* NaAg2AsO4 (space group I-42m), (100) slab, 7.4 Å thin film: r2SCAN+D3(BJ)-ATM electron affinity 5.1 eV
* CuAl4 intermetallic (space group R-3m), (10-11) slab, 4.9 Å thin film: DFT (LDA) (remark: doubtful: it includes the strain energy of another functional's geometry) surface energy 1.0 J/m²
* calcium scandium hafnium arsenide Ca3Sc2HfAs6 (space group C2/m), neutral hafnium-on-arsenic antisite defect (site 2 of 2), 36-atom cell, μ_i = μ_i(pure element): r2SCAN+rVV10 (remark: doubtful: it includes the strain energy of another functional's geometry) formation energy 2.5 eV
* sodium lithium niobium telluride NaLiNb2Te4 (space group C2/m): DFT-PBEsol volume 23 Å³ per atom
* hafnium gallium nitride Hf6Ga2N (space group Fm-3m): DFT-HSE06 (remark: doubtful: it includes the strain energy of another functional's geometry) formation energy -0.6 eV per atom
* CdZn7S7Se (space group P3m1), phosphorus dopant on a selenium site, sublattice concentration 1/4: DFT-HSE06 (remark: doubtful) theoretical widest gap near the Fermi level 1.442 eV, net spin moment of the cell 0.000 μB, largest spin moment on one atom 0.000 μB
* Hf5Co4Zn intermetallic (space group P4/mmm): DFT-r2SCAN (remark: doubtful) formation energy -0.4 eV per atom
* ZrOTe (space group P4/nmm), antimony dopant on a tellurium site, sublattice concentration 1/8: PET-OMat-S (machine-learned potential) (remark: doubtful: it includes the strain energy of another functional's geometry) substitution energy 1.3 eV